| Formula | Space group | System | Method | Electronic density of states near the Fermi level (within about 0.4 eV) [states/eV per atom] |
|---|---|---|---|---|
| Sc4In2O | I4/mmm | - | MS-PBEl | 0.557 |
| LaYBiTe | R3m | P dopant on a Te site (P_Te), 1 of 7 replaced | rMS-RPBEl | 0.411 |
| Pt4SSe3Te4 | Pm | neutral Se vacancy (site 2 of 3), 24-atom cell | vdW-DF | 0.372 |
| Si5C7 | Pmm2 | P dopant on a Si site (P_Si) (site 4 of 5), 1 of 20 replaced | HSEsol | 0.092 |